Simulation summary

Compound	Space group	System	Method	Density of states within about 0.4 eV of the Fermi energy [states/eV per atom]
monoclinic InAl₅	#12	neutral missing aluminum atom (site 1 of 3), 36-atom cell	PBEsol	0.428